Simulation summary

According to r2SCAN, CaNi$_{2}$Si$_{3}$ (#63) has a real part of the dielectric function at 633 nm of 0.56 and an imaginary part of the dielectric function at 633 nm of 23. At the r2SCAN level, Rh$_{3}$Sn (#194) shows a L* (CIELAB colour) of 83, a CIELAB red-green coordinate a* of 1, a colour coordinate b* of 3 and a metric chroma C*$_{ab}$ of 3.